Mn3NiN (P4/mmm, tetragonal) / r2SCAN / formation energy -0.40 eV/atom
ZrTiCl (P-3m1, trigonal) / vdW-DF-cx / formation energy -0.85 eV/atom
Cu3O4 (Pm-3n, cubic) / PBE / formation energy -0.36 eV/atom
InOH (Pmn2_1, orthorhombic) / rev-vdW-DF2 / formation energy -0.89 eV/atom